| Compound | Space group | Theory | Transverse sound velocity vt of the polycrystalline aggregate [km/s] | θD from the mean sound velocity [K] |
|---|---|---|---|---|
| LaNdRh4Pt6 | Immm | PET-OMat-S (machine-learned potential) | 2.384 | 300.9 |
| Sc6CoIr3Sn2 | I4mm | SevenNet-0 (machine-learned potential) | 1.766 | 223.4 |
| TiGeO4 | #119 | r2SCAN | 4.123 | 618.2 |
| Eu3Bi2 | #164 | PBEsol | 1.345 | 136.0 |
| Pd2CuZn | C2/m | PBEsol | 2.295 | 322.4 |
| Cd2P2O7 | C2/m | PBEsol | 2.931 | 422.8 |
| HfPtSi | #44 | PBEsol | 2.525 | 332.2 |
| CuAgAl10 | #12 | MACE-MPA-0 (machine-learned potential) | 2.700 | 358.2 |